Within HSE06, SnGe$_7$C$_2$ in I-4m2 is found to have a computed band gap of 0.0 eV.